{"compound": "CrNbS₄", "system": "free-standing 2D crystal, cell parameters taken from CrNbSe₄", "method": "DFT-LDA", "total magnetic moment per atom [μ_B/atom]": 0.44}
{"compound": "monoclinic FeCoB₂", "space_group": "P2₁/m, #11", "system": "under biaxial strain of +1.2% in the (010) plane", "method": "GGA-PBEsol", "total magnetic moment per atom [μ_B/atom]": 0.00}